Calculated properties

According to RPBE on rescaled rev-vdW-DF2 geometries, substitutional Mg at a site 3.0 Å below the Mo(100) surface (remark: the same calculation in rev-vdW-DF2 missed its lab check on pure metals) has a substitution energy (Mg taken from solid Mg, Mo returned to solid Mo) of 0.69 eV.
According to r2SCAN+rVV10 on rescaled rev-vdW-DF2 geometries, one Cl atom replacing one Al atom 5.4 Å under the Al-terminated (110) face of Al3Ti (remark: the same calculation in rev-vdW-DF2 missed its lab check on pure metals) has a substitution energy (Cl taken from gaseous HCl minus ½ H2, Al returned to solid Al) of 2.52 eV.
According to r2SCAN+rVV10 on rescaled rev-vdW-DF2 geometries, Al_Ru in the outermost atomic layer of Ru(10-10) (remark: the same calculation in rev-vdW-DF2 missed its lab check on pure metals) has a substitution energy (Al taken from solid Al, Ru returned to solid Ru) of -1.96 eV and a segregation energy (from the like site 4.6 Å deep, negative if this site is favored) of -1.29 eV.
According to r2SCAN+rVV10 on rescaled rev-vdW-DF2 geometries, the Si-terminated tetragonal MoSi2(112) surface with one Si atom at 2.5 Å depth replaced by Ru (remark: the same calculation in rev-vdW-DF2 missed its lab check on pure metals) has a substitution energy (Ru taken from solid Ru, Si returned to solid Si) of 2.22 eV and a segregation energy (from the like site 4.4 Å deep, negative if this site is favored) of -0.50 eV.
At the r2SCAN+rVV10 on rescaled rev-vdW-DF2 geometries level, substitutional Cl on the Ti site 4.2 Å below the Si-terminated C49-TiSi2(021) surface (axes a < c < b, Cl relaxes off the site) (remark: the same calculation in rev-vdW-DF2 missed its lab check on pure metals; the real surface would probably be partly covered by its own adatoms) shows a substitution energy (Cl taken from gaseous HCl minus ½ H2, Ti returned to solid Ti) of 6.76 eV.
At the BEEF-vdW on rescaled rev-vdW-DF2 geometries level, W substituting for one Si atom at a depth of 2.6 Å in Si-terminated RhSi(011) (MnP structure) (axes b < a < c) (remark: the same calculation in rev-vdW-DF2 missed its lab check on pure metals; a whole plane shifted sideways, so it may depend on the slab's size) shows a substitution energy (W taken from solid W, Si returned to solid Si) of 2.86 eV.
At the BEEF-vdW on rescaled rev-vdW-DF2 geometries level, W in place of one Rh atom 2.2 Å below the stepped Rh(211) surface (remark: the same calculation in rev-vdW-DF2 missed its lab check on pure metals) shows a substitution energy (W taken from solid W, Rh returned to solid Rh) of -1.21 eV and a segregation energy (from the like site 4.5 Å deep, negative if this site is favored) of -0.36 eV.
According to r2SCAN+rVV10 on rescaled rev-vdW-DF2 geometries, a single Co impurity on a lattice site in the uppermost plane of the stepped (211) surface of Ir (remark: the same calculation in rev-vdW-DF2 missed its lab check on pure metals) has a substitution energy (Co taken from ferromagnetic solid Co, Ir returned to solid Ir) of -0.25 eV and a segregation energy (from the like site 4.6 Å deep, negative if this site is favored) of -0.39 eV.
At the BEEF-vdW on rescaled rev-vdW-DF2 geometries level, Mo substituting for one Ni atom at a depth of 0.3 Å in Ni/Si-terminated NiSi(111) (axes b < a < c, Mo relaxes off the site) (remark: the same calculation in rev-vdW-DF2 missed its lab check on pure metals) shows a substitution energy (Mo taken from solid Mo, Ni returned to ferromagnetic solid Ni) of 1.14 eV and a segregation energy (from the like site 4.0 Å deep, negative if this site is favored) of -0.16 eV.
According to r2SCAN+rVV10 on rescaled rev-vdW-DF2 geometries, the F_Sc defect 2.6 Å beneath the Al/Sc-terminated (111) surface of Al3Sc (F relaxes off the site) (remark: the same calculation in rev-vdW-DF2 missed its lab check on pure metals) has a substitution energy (F taken from gaseous HF minus ½ H2, Sc returned to solid Sc) of 2.01 eV and a segregation energy (from the like site 4.9 Å deep, negative if this site is favored) of -0.50 eV.
According to RPBE on rescaled rev-vdW-DF2 geometries, the Al_Si defect 3.8 Å beneath the Co/Si-terminated (110) surface of CoSi2 (remark: the same calculation in rev-vdW-DF2 missed its lab check on pure metals) has a substitution energy (Al taken from solid Al, Si returned to solid Si) of 0.05 eV.
According to rev-vdW-DF2, substitutional Mo at a site 3.1 Å below the W(100) surface (remark: this method missed its lab check on pure metals) has a substitution energy (Mo taken from solid Mo, W returned to solid W) of -0.02 eV and a segregation energy (from the like site 4.6 Å deep, negative if this site is favored) of 0.02 eV.